Simulation summary

Q: What does r2SCAN+rVV10 give for Ag2MgSiSe4 (space group I-42m, no. 121)?
A: The mean Ag on-site force constant is 54 N/m, the mean Mg on-site force constant is 84 N/m, the mean Si on-site force constant is 229 N/m and the mean Se on-site force constant is 134 N/m.